PET-MAD (a learned potential) gives the Ru(21-30) GB with O_i at site 1 a segregation energy normalized by the number of defects of -1.69 eV, a γGB of 0.62 J m⁻² and an excess volume per unit area of 0.366 angstrom.
HSE06 + SOC predicts that Sb for Si in plane 4 (site 1, with 4 Si as neighbours) at a contact of amorphous Ti0.50Si0.50 on Si, sample 11 has an impurity segregation energy from the bulk of 0.0617 eV and an electron barrier height shift of -0.509 eV.
PET-MAD (a learned potential) gives oxygen on Ni(111) at +5% strain an E_ads(O) at 1/4 ML of -3.80 eV, a ΔE_ads(O, 1/4 → 1/2 ML) of -3.08 eV, a differential O adsorption energy from 1/2 to 1 ML of -1.58 eV and a perpendicular O–substrate stretch at θ = 1/4 ML of 483 cm^-1.
PET-MAD (a learned potential) gives the Ir Σ5(210) GB with a vacancy at its small-volume site (2× supercell) a segregation energy normalized by the number of defects of -0.162 eV, a γGB of 2.08 J m⁻² and an excess volume per unit area of 0.675 angstrom.
PET-MAD (a learned potential) predicts that the Si(0)-Si(+2)-CH2 diffusion step of N at the (110)-oriented Si/SiO2 interface (CH2 instead of O, structural model A, entry no. 70, 2.40 Å Si-Si bond, 157° Si-O-Si angle) with +4.4% strain applied has a reaction energy of the hop of 0.432 eV and an energy barrier for the hop of 1.66 eV.
a tunnelling model on HSE06 + SOC predicts that Si0.5Ge0.5 contacted by an amorphous Ti0.33(Si,Ge)0.67 film containing aluminum on germanium site 4 (adjacent to 2 Ti, 3 Ge and 1 Si, sample 4) has a common logarithm of the specific contact resistance ρc in Ω·cm² of -8.67.
r2SCAN (VASP, relaxed) predicts that Sn for Si in plane 3 (site 1, with 4 Si as neighbours) at a contact of amorphous Ti0.50Si0.50 on Si, sample 3 has an impurity segregation energy from the bulk of 0.0394 eV, an electron barrier height shift of -0.0316 eV and a V_doped − V_undoped of 9.51 Å³.
r2SCAN (VASP) gives O2 on Pt(111) at +2% strain, bare an energy barrier for O2 dissociation of 0.00 eV, an energy change on dissociative chemisorption of O2 of -2.80 eV and a Φ before O2 adsorption of 5.74 eV.
r2SCAN (our DFT code, four layers) predicts that oxygen on the (0001) face of lutetium has an E_ads(O) at 1/4 ML of -6.67 eV, a Δφ(θ = 1/4 ML) of 0.081 eV and a perpendicular O–substrate stretch at θ = 1/4 ML of 263 cm^-1.
r2SCAN (our DFT code, on a learned potential's structure) predicts that a Mo Σ3(112) grain boundary with C at interstitial site 1 (2-fold supercell) has a specific grain boundary resistance of 0.8204 fΩ m².
PET-MAD (a learned potential) predicts that Si hopping along C(for Si²⁺)-O-Ge(for Si³⁺) at a Si(111)/SiO2 interface, model A (across 12: Si-O-Si 135°) has a formation energy with respect to the atom in crystalline silicon of 0.848 eV and an energy barrier for the hop of 2.44 eV.
r2SCAN predicts that As for Si in plane 1 (site 1, with 4 Si as neighbours) at a contact of amorphous Y0.33Si0.67 on Si, sample 4 has a V_doped − V_undoped of 5.24 Å³, a residual ΔE after dopant removal of 0.00076 eV and a magnitude of the volume change remaining once the dopant is removed of 0.41 Å³.
r2SCAN (VASP, on a learned potential's structure, mesh ang: 24) predicts that Cu Σ5(210) GB + 2 C_i (sites 1, 2) in a ×2 cell has a segregation energy normalized by the number of defects of -1.39 eV and a γGB of -0.533 J m⁻².
PET-MAD (a learned potential) gives a Σ5 twist (100) grain boundary in Cu, second form, with its roomy atom taken out, in a 2-fold cell a segregation energy normalized by the number of defects of -0.268 eV, a γGB of 1.28 J m⁻² and an excess volume per unit area of 0.508 angstrom.
r2SCAN (our DFT code, on a learned potential's structure) gives a Σ13(510) tungsten grain boundary with P substituted at the spacious site and one C atom in interstitial void 1 a specific grain boundary resistance of 1.003 fΩ m².
CCSD(T) at the basis limit gives the elimination of CF2 from (H3C)(H3SiO)2Si-CF3 an activation barrier of 1.492 eV and a ΔE_rxn of 0.528 eV.